Task: estimate the r²SCAN+rVV10 result for the ligand transfer F* + SiHCl(CH3)2 → H* + SiFCl(CH3)2, which hands H to a top Li atom (originally bonded to 5 F) on LiF(100) slab (1.18 nm² surface cell) (remark: a surface atom is also pulled from its site; the product has a lower form).
Answer: d_H-Li (new bond, product) 1.78 angstrom